single Ni adatom on the bare wurtzite ZnO(10-10) surface, no chemical reaction with the support by rev-vdW-DF2 (remark: the same calculation in r2SCAN+rVV10 missed its lab check; the intact adatom is only metastable; the program warned about an electronic state) -> single-atom adsorption strength relative to the gas-phase atom (higher = more strongly bound) 2.53 eV
single Mn adatom on bare C54-TiSi2(001), no chemical reaction with the support by r2SCAN+rVV10 (remark: this method missed its lab check; rests on an intact structure that is metastable against reacting with the surface; the thin slab distorts; the surface is metastable, as it has a lower form) -> single-atom adsorption strength relative to the gas-phase atom (higher = more strongly bound) 2.49 eV
isolated Bi adatom on the bare InP(110) surface, no chemical reaction with the support by rev-vdW-DF2 (remark: the same calculation in r2SCAN+rVV10 missed its lab check) -> single-atom adsorption strength relative to the gas-phase atom (higher = more strongly bound) 2.11 eV
single Cu adatom on TiN(111), with a full layer of O in the places of the next N, and H on one O in three, no chemical reaction with the support by RPBE (remark: the same calculation in r2SCAN+rVV10 missed its lab check; the intact adatom is only metastable; an idealized termination) -> single-atom adsorption strength relative to the gas-phase atom (higher = more strongly bound) 0.49 eV
single Pt adatom on one-layer MoTe<sub>2</sub>, no chemical reaction with the support by r2SCAN+rVV10 (remark: this method missed its lab check) -> single-atom adsorption strength relative to the gas-phase atom (higher = more strongly bound) 3.61 eV
isolated Nb adatom on the bare ZrN(100) surface, no chemical reaction with the support by r2SCAN+rVV10 (remark: this method missed its lab check) -> single-atom adsorption strength relative to the gas-phase atom (higher = more strongly bound) 3.87 eV
a single Mg adatom on bare GaAs(110), unreacted with the surface by r2SCAN+rVV10 (remark: this method missed its lab check) -> single-atom adsorption strength relative to the gas-phase atom (higher = more strongly bound) 1.63 eV